Computed values

Task: estimate the r2SCAN+rVV10 result for a parallel bilayer of WSe2 with its upper layer shifted 5/12 of the cell's long diagonal from AbA AbA stacking (under a vertical pressure of 0.5 GPa, sites lettered from the bottom, anions in capitals, AbA BcB is at 1/3) (remark: not checked against measurements).
Answer: ΔH relative to AbA BcB 9.90 meV per unit cell, perpendicular distance between facing atomic planes of neighbouring layers 3.268 Å and electrostatic potential jump from the vacuum below to the vacuum above -35.7 mV

Q: What does rev-vdW-DF2 give for AA-stacked bilayer MoS₂ (parallel, AbA AbA) (P = 0.5 GPa along the layer normal, ABC notation starting at the bottom, uppercase for anion sites) (remark: not checked against measurements; sensitive to the choice of valence shells)?
A: The ΔH relative to AbA BcB is 87.82 meV per unit cell and the perpendicular distance between facing atomic planes of neighbouring layers is 3.562 Å.